DFT results

| Crystal | Symmetry | System | Method | Result |
|---|---|---|---|---|
| LiBa4Ge2ON5 | P-1 | (111) surface | r²SCAN | surface energy 0.53 J m-2 |
| Cs$_3$CuSiTe$_4$ | P2$_1$2$_1$2$_1$ | - | HSE | calculated smallest direct gap 2.24 eV; calculated electronic band gap E$_g$ with SOC included 2.11 eV; theoretical density 4.45 g/cm³; energy relative to competing phases 22 meV per atom |
| BeAl$_2$SiN$_4$(112) surface | I-4 | - | r²SCAN | surface energy 2.99 J m-2 |
| Mg$_2$Hf$_2$PdCdB$_6$ | P3m1 | - | r²SCAN | formation energy per atom -0.63 eV per atom |
| Cu$_6$Al$_2$Si | Immm | - | r²SCAN | formation energy per atom -0.12 eV per atom |
| LiSc$_2$O$_3$ | C2/m | - | r2SCAN, harmonic | softest optical mode frequency at the Γ point (r2SCAN, negative for an unstable mode) 210 1/cm; r2SCAN maximum zone-center phonon frequency without the nonanalytic correction 508 1/cm; lowest wavenumber of the cell-doubling phonons calculated with r2SCAN (negative if imaginary) 97 1/cm; wavenumber of the largest imaginary mode at the r²SCAN level (written as negative, 0 if absent) 0 1/cm; highest phonon frequency calculated with r2SCAN 552 1/cm; mean phonon wavenumber at the r²SCAN level 335 1/cm |
| NaCoPtO$_4$ | P4$_1$22 | - | HSE | maximum phonon frequency ω$_{max}$ at Γ (HSE06, no NAC) 678 1/cm; IR intensity of the strongest mode (HSE06) 1336 km/mol per formula unit; total IR intensity per unit volume (HSE06) 44.39 km/mol per Å³; HSE06 intensity of the strongest IR band as a share of the total IR intensity 39 %; HSE06 frequency of the most intense IR mode 537 1/cm |
| GeNb2O6 | Cc | - | r2SCANh | total magnetic moment per atom 0.00 Bohr magnetons per atom |
| TaAlSi | Cmcm | - | GGA-PBEsol | total magnetic moment per atom 0.00 Bohr magnetons per atom |
| Ag$_2$MgSnS$_4$ | I-4 | - | r2SCAN+rVV10 | shear modulus 13 GPa; E 37 GPa |
| ordered Mg$_{0.5}$Hg$_{0.5}$Te | R3m | - | r2SCAN's bands fitted to HSE06's (with spin-orbit coupling) | SOC-included HSE06 gap of the input bands 0.74 eV |
| Zn2SnSiAs4 | I-4 | - | r²SCAN | κ$_L$ along a at room temperature (BTE, r2SCAN) 15.12 W/(m K); κ$_L$ along b at room temperature (r2SCAN, phonon BTE) 15.12 W/(m K); phonon thermal conductivity along the c axis at room temperature from r2SCAN Boltzmann transport calculations 14.59 W/(m K); phonon MFP at 50% of cumulative κ$_L$ at room temperature from the Boltzmann transport equation with r2SCAN 211.4 nm; isotopically pure average lattice thermal conductivity at room temperature (r2SCAN, BTE) 15.43 W/(m K); proportion of heat-carrying phonon scattering due to four-phonon interactions in an r2SCAN BTE calculation at room temperature 9.1 % |
| Sc$_8$AsSe$_7$ | Fm-3m | - | linear response in r2SCAN | λ$_e$-ph 0.55 |
| TiWO$_4$(112) surface | Cmmm | - | r2SCAN+rVV10 | E$_{vac}$ − E$_F$ 4.03 eV |
| RaSr$_2$PbTe$_4$ | Cmmm | temperature: 600, doping: 21 | r²SCAN | N$_v$*K* at 600 K for an electron density of 10²¹ cm⁻³ 2.3; thermoelectric power factor (PF) anisotropy ratio, best/worst axis, with electron doping optimized for the best axis (T = 600 K) 6.2; Fermi surface complexity factor at a hole concentration of 10²¹ cm⁻³ and 600 K 2.7; peak σS² along the most favourable axis relative to σS² along the least favourable axis at equal p-type doping (600 K) 1.2 |
| Cd$_2$PCl | I-42d | - | r2SCAN+rVV10 | theoretical density 4.43 g/cm³; energy relative to competing phases 61 meV per atom; cohesive energy 2.45 eV per atom |